shorted FeCAP made of (001)-oriented Pca21 ZrO₂ and W(110) electrodes, 8 cation planes thick, bcc W strained to fit the film, abrupt single-domain model, polarization counted from cubic fluorite, with 1/2 O removed for each outermost cation at its top interface, polarized away from the top interface / PBEsol on r2SCAN+rVV10 geometries (remark: not checked against measurements; includes any change in the interface's reconstruction) / relative formation energy ΔEf (stoichiometric interface as zero, O₂ reservoir at 0 K, uncorrected) 4.12 eV per O removed
(001)-oriented polar orthorhombic Hf₀.₅Zr₀.₅O₂ film (space group Pca2_1) between two short-circuited RuAl(110) electrodes, 8 cation planes thick, ordered alloy, CsCl-type RuAl strained to fit the film, abrupt single-domain model, polarization counted from cubic fluorite, with 1 O removed for each outermost cation at its top interface, polarized away from the top interface / PBEsol on r2SCAN+rVV10 geometries (remark: not checked against measurements; includes any change in the interface's reconstruction) / relative formation energy ΔEf (stoichiometric interface as zero, O₂ reservoir at 0 K, uncorrected) 3.60 eV per O removed